At the HSE level, a Mo_Al center in ordered In₀.₅Al₀.₅P in P4̄m2 shows a highest stable charge q of 1 e and a q_min (lowest stable charge state) of -1 e.